Calculated properties

DFT-r2SCAN gives a suspended (100)-oriented film, 4.04 nm in thickness, of cubic Ir (Fm-3m) (21 atomic layers, 300 K, current along [011], by projection on atomic spheres) (remark: a lower magnetic state may have been missed) a proportion of conductance from surface states in the ballistic limit (weight within 5 Å of the surface exceeding 75%) of 1 %.
DFT-r2SCAN gives a free-standing 3.1 nm thick (111) film of Cu (Fm-3m) (15 atomic layers, with 9 H atoms/nm² adsorbed in an ordered layer on the top face, 300 K, current along [10-1], by projection on atomic spheres) a proportion of conductance from surface states in the ballistic limit (weight within 5 Å of the surface exceeding 75%) of 0.0 %.